Computed values

orthorhombic TaNbRu<sub>3</sub> (Cmcm)
functional: LDA
formation energy: -0.15 eV/atom

orthorhombic Zr<sub>4</sub>Ag<sub>4</sub>Al<sub>3</sub>Ga (Imm2)
functional: r2SCAN+SOC
remark: doubtful: it includes the strain energy of another functional's geometry
formation energy: -0.34 eV/atom